Calculated properties

Formula; Symmetry; System; Functional; Remark; Result; experimental value
CaMg2Bi2; P-3m1; -0.75% equibiaxial strain in (0001); r2SCAN; -; strain normal to the (0001) plane 0.420 %; -
K2LiAlH6; Fm-3m; P = 3 GPa; PBEsol; -; calculated band gap 2.53 eV; -
Bi2Te3-type indium sesquitelluride; -; -; HSE06+D3(BJ); -; calculated band gap 0.00 eV; In2Te3 (sphalerite, high-temperature, F-43m): band gap 1.0 eV (298 K, approximate)
InMnO3; P63/mmc; P = 3 GPa; PBEsol; -; net magnetic moment 0.74 μB/atom; -
Rb2InAlS4; P2/m; -; optPBE-vdW; -; formation energy -1.15 eV/atom; -
AlSiP; P3m1; -; HSE06; -; calculated band gap 1.66 eV; -
orthorhombic lanthanum gallium oxide; -; +4.5% [001]/[010] shear strain; HSE06; -; "calculated smallest direct gap 5.510 eV; energy relative to the unstrained cell 7.740 meV/atom; shear stress 4.657 GPa"; unstrained LaGaO3 (orthorhombic perovskite, Pnma): band gap 4.4 eV
MgMo2O4; Fd-3m; P = 12 GPa; r2SCAN+SOC; -; volume 10.5 Å³/atom; -
Al3BAs4; Amm2; -; SevenNet-0 (machine-learned potential); -; volume 21.1 Å³/atom; -
Ga4AlN3As2; Imm2; -; PBEsol; -; "transverse speed of sound in a polycrystal 3.297 km/s; elastic Debye temperature 445.9 K"; -
Cu2HgSiSeS2Te; Cm; -1% axial strain in the [100] direction; r2SCAN; -; "energy relative to the unstrained cell 0.650 meV/atom; uniaxial stress, positive in tension -0.935 GPa"; -
TiTa3; P4/mmm; -; PBEsol; -; bulk modulus 184 GPa; -
Ta2MoAsP2; Amm2; -; r2SCAN+SOC; -; density of states within about 0.2 eV of the Fermi level 0.445 states/eV per atom; -
HfV2S6; P-31m; -; r2SCAN+D3(BJ); -; volume 19.0 Å³/atom; -
TaMo4; R-3m; -; r2SCAN; without LO-TO splitting; highest zone-center phonon frequency 247 cm-1; -
chalcopyrite-type CuPN2; -; -3.6% axial strain in the [001] direction; LDA+U; -; "mean electronic relative permittivity 5.962; long-wavelength refractive index (mean over directions) 2.442; birefringence (extraordinary less ordinary index) -0.050"; -
VWSe2Te2; P3m1; at the lattice parameters of TaWSe2Te2; HSE06; -; "density of states within about 0.2 eV of the Fermi level 0.102 states/eV per atom; spin polarisation near the Fermi level 37.91 %; largest spin moment on one atom 1.363 μB"; -
cadmium monoxide; Fm-3m; -; rev-vdW-DF2; -; "density of states within about 0.2 eV of the Fermi level 0.247 states/eV per atom; mean Fermi velocity 2.238 10⁵ m/s"; -
HfRhP; P-62m; -; PBEsol; doubtful; "resistivity from phonons at 300 K (in the basal plane) 137.8 μΩ cm; resistivity from phonons at 300 K (along c) 119.8 μΩ cm; electron-phonon coupling constant λ 0.515; electrons' mean free path at 300 K 2.787 nm"; -
potassium iodate; Pmn21; -; PBE0-1/3+SOC; -; lowest optical phonon at the zone centre (negative if imaginary) -67.00 cm⁻¹; -
InGa2BAs4; Pm; -; HSE06; -; calculated band gap 0.40 eV; -
Ga5Sb3Se3; Pmm2; at the lattice parameters of Al5Sb3Se3; HSE06; -; calculated smallest direct gap 0.773 eV; -
Ta4CoP; I422; -; optB88-vdW; -; density of states within about 0.2 eV of the Fermi level 0.590 states/eV per atom; -
CaYIr2Ga; Imm2; +3% shear strain between [001] and [100]; HSE06; -; "density of states within about 0.2 eV of the Fermi level 0.425 states/eV per atom; energy relative to the unstrained cell 2.634 meV/atom; shear stress 1.392 GPa"; -
PdAl2; Fm-3m; +2.25% [110]/[001] shear strain; PBEsol; -; "density of states within about 0.2 eV of the Fermi level 0.384 states/eV per atom; mean Fermi velocity 10.52 10⁵ m/s; energy relative to the unstrained cell 0.687 meV/atom; shear stress 0.778 GPa"; -
Na2HgSnSe2S2; C2; -; r2SCAN; -; "mean electronic relative permittivity 4.985; long-wavelength refractive index (mean over directions) 2.233"; -
Cs2Au2HfSe3S; P1; -; PET-OMAD-S (machine-learned potential); -; volume 29.0 Å³/atom; -
Co2FeSi; Fm-3m; -3.6% uniaxial strain along [001], other dimensions held; MACE-MPA-0 (machine-learned potential); -; "energy relative to the unstrained cell 13.83 meV/atom; uniaxial stress, positive in tension -11.80 GPa"; -
Ti4TaV3Mn2; Amm2; -; HSE06; -; volume 14.5 Å³/atom; -
TiHf2B6; P6/mmm; -; LDA; doubtful: it includes the strain energy of another functional's geometry; formation energy -1.15 eV/atom; -
LuMoN3; Ama2; -; PET-OMat-S (machine-learned potential); -; formation energy -1.00 eV/atom; -
SnPb4SeTe4; C2/m; +1% axial strain in the [001] direction; SG4; -; volume 31.7 Å³/atom; -